Calculated properties

Hf5FeZn4 in P4/mmm / DFT-HSE06 / magnetization M 0.05 μ_B/atom
NbBi2LiO6 in R3, #146 / PBE0 / calculated smallest valence-to-conduction band gap at the same k-point 5.221 eV
Ni2VZrGe4 in P4mm, #99 / RPA@PBEsol (remark: doubtful: it includes the strain energy of another functional's geometry) / formation energy per atom -0.41 eV atom⁻¹
In3PBi2 in P4/mmm, #123 / MACE-MPA-0 (machine-learned potential) (remark: doubtful: it relaxed to a cell whose proportions differ from the given one's by over 8%) / cell volume per atom 27.0 A^3/atom
RhFeLa2Ge4 in Amm2, #38, +1.5% biaxial strain in the (010) plane / DFT-r2SCAN / total energy per atom referenced to zero strain 4.577 meV atom⁻¹ / mean in-plane stress (negative in compression) 2.594 GPa
AcLaTl2Te3Se in C2/m, +1% biaxial strain in the (001) plane, other dimensions held / DFT-HSE06 / calculated smallest valence-to-conduction band gap at the same k-point 2.112 eV / hole effective mass (harmonic mean over directions) 0.297 m_e / total energy per atom referenced to zero strain 1.523 meV atom⁻¹ / mean in-plane stress (negative in compression) 0.627 GPa
Co2NiSi2 in R3m / DFT-r2SCAN / bulk modulus K 224 GPa
Be4CsAs3 in P4/mmm, #123, +1.5% uniaxial strain along [001] / PBEsol+D3 / conduction-band effective mass 0.35 m_e
Cr3Ge5Se2Te6 in Cm / PBEsol+DMFT / max. long-lived d moment (PM state) 4.141 μ_B / maximum instantaneous local moment of a d shell 4.252 μ_B
AgNaI6 in P-1, #2, -0.75% biaxial strain in the (001) plane / AM05 (remark: doubtful: it relaxed to a cell whose proportions differ from the given one's by over 8%) / conduction-band effective mass 0.80 m_e
GaNiIrFe in F-43m, #216 / r²SCAN+rVV10 / cell volume per atom 12.7 A^3/atom
ZrSiC2 in P3m1, +0.75% biaxial strain in the (0001) plane / revTPSS / calculated smallest valence-to-conduction band gap at the same k-point 0.411 eV
MoW2Se6 in P-6m2, #187, +0.75% biaxial strain in the (0001) plane / GFN1-xTB (tight binding) (remark: doubtful: it relaxed to a cell whose proportions differ from the given one's by over 8%) / conduction-band effective mass 1.01 m_e
ZrIn2MgN4 in Pmm2, #25 / BLYP / hole effective mass (harmonic mean over directions) 0.794 m_e
Li2BrI in P4/mmm / DFT (LDA) / VRH shear modulus G 18.56 GPa / VRH Young's modulus 45.80 GPa / second-order elastic constant C11 54.17 GPa / second-order elastic constant C12 15.62 GPa / second-order elastic constant C13 15.74 GPa
SnMnSe4 in P2/m, #10, spins 90° spiral / rVV10 / magnetization M 0.00 μ_B/atom
C4H4Cl2HgN2O in P21/c, at 4.5 GPa / DSH+SOC / calculated smallest valence-to-conduction band gap at the same k-point 5.465 eV
PbBiSbB2O7 in R3, on the lattice of BaBiSbB2O7 / SCAN / calculated smallest valence-to-conduction band gap at the same k-point 2.974 eV
RuSc2Mg in P4/mmm, #123 / SCAN / mean density of states in a window of roughly ±0.2 eV centred on E_F 0.455 states/eV per atom / average Fermi velocity 3.784 10⁵ m/s
monoclinic WMgO4, +1.5% uniaxial strain along [100] / PBE0@PBE / calculated smallest valence-to-conduction band gap at the same k-point 5.958 eV; vs lab value: unstrained WMgO4 (wolframite, P2/c): band gap = 4.06 eV (direct, optical absorption)
InScO3 in Pmn21, #31, on the lattice of YScO3 / r²SCANh / calculated bandgap energy 3.35 eV
SnCd2S2Se in I4mm, +1.5% biaxial strain in the (110) plane, other dimensions held / DFT-r2SCAN / average nearest-neighbor distance 2.755 Å / distance from tin to the closest atom in its first coordination shell 2.721 Å / maximum first-shell bond length around tin 3.122 Å
Ga2Rh2U in Fmmm, #69 / DFT-PBEsol / calculated bandgap energy 0.00 eV
C18H10Te4 in P-1 / HSE06+D3(BJ) / formation energy per atom 0.22 eV atom⁻¹
GeSnSTe in P4/mmm, #123 / PET-MAD-S 1.6 (machine-learned potential) / lowest Γ-point phonon frequency excluding acoustic modes (imaginary reported as negative) -172.5 1/cm
Mn in Fm-3m, #225, at 10 GPa / DFT-r2SCAN / mean density of states in a window of roughly ±0.2 eV centred on E_F 1.267 states/eV per atom / average Fermi velocity 4.438 10⁵ m/s
AlCo2Ta2P in I-42d, #122 / DFT-HSE06 / calculated smallest valence-to-conduction band gap at the same k-point 1.177 eV
NaAlSe2 in I-42d, +1.6% uniaxial strain along [110] / DFT-r2SCAN / hole effective mass (harmonic mean over directions) 0.635 m_e / total energy per atom referenced to zero strain 0.219 meV atom⁻¹ / applied uniaxial stress (σ > 0 for tension) 0.163 GPa
NiSe2 in P63/mmc, #194 / DFT-HSE06 (remark: doubtful: it includes the strain energy of another functional's geometry) / formation energy per atom -0.13 eV atom⁻¹; vs lab value: NiSe2 (Pa-3): formation enthalpy = -115.5 kJ/mol (298.15 K, direct reaction calorimetry)
Zn3Ni7 in C2/m, #12, spins ferromagnetic / optB86b-vdW (remark: doubtful: it includes the strain energy of another functional's geometry) / formation energy per atom -0.15 eV atom⁻¹
NiK2H4 in I4/mmm, #139, +1.5% shear strain between [001] and [100] / DFT-PBEsol / total energy per atom referenced to zero strain 0.092 meV atom⁻¹ / shear stress σ_s 0.120 GPa
Ni3Co3IrMo in P-4m2, #115 / DFT-PBEsol / mean density of states in a window of roughly ±0.2 eV centred on E_F 1.257 states/eV per atom / DOS spin polarization near E_F -18.73 %